Computed values

GGA-PBEsol run on Sn2HgPb3Te6 in #38 finished: V/N = 31.6 Å³ per atom
PET-OMAD-S (machine-learned potential) run on YGa3O6 in R3 finished: V/N = 10.7 Å³ per atom